| Compound | Space group | Theory | Single-crystal elastic constant C33 [GPa] | Single-crystal elastic constant C44 [GPa] | Single-crystal elastic constant C66 [GPa] |
|---|---|---|---|---|---|
| hexagonal La2O3 | P-3m1 | PBE0 | 138 | 63.5 | 44.3 |